Computed values

- interfacial H interstitial, TiN(111) on Si(111), 1.95×10¹⁴ per cm²: HSE (remark: another sort of site lies lower; an idealized interface; the same calculation in r2SCAN failed its lab check) Schottky barrier height for electrons 0.36 eV, hole barrier height 0.79 eV
- amorphous Si2Y2O7 on monolayer WSe2: r²SCAN (remark: a learned potential made the glass; this method failed its lab check) volumetric mass density of the gate dielectric 3.715 g/cm3, optical permittivity of the dielectric 2.924
- cubic CdS(111)A on rhombohedral Sb2TeSe2(0001): r²SCAN+rVV10 separation work 0.38 J/m^2, shortest distance across the interface 3.19 Å
- I4/mmm HfH2(101) on C2/c Nb2O5(001): r²SCAN+rVV10 (remark: this method failed a lab check: work of separation) separation work 1.47 J/m^2
- Fd-3m La2Zr2O7(110) on F-43m ZnSe(110): r²SCAN+rVV10 with HSE06 band edges valence band offset of La2Zr2O7 with respect to ZnSe -1.95 eV, conduction band offset of La2Zr2O7 with respect to ZnSe 1.25 eV
- crystalline Ta3Ir on amorphous HfSiO4 with 7 O/nm² between them: r²SCAN with HSE06 band edges (remark: a learned potential made the glass; doubtful) φ_Bp 4.141 eV
- Dy contact on GaSb(001): r²SCAN interface energy -2.53 J/m^2
- 1T'-MoTe2(001)/rhombohedral AgScO2(0001) Schottky contact: r²SCAN+rVV10 with HSE06 band edges (remark: this method failed a lab check: a barrier's change between two metals on one substrate) φ_Bn 2.94 eV, φ_Bp 0.58 eV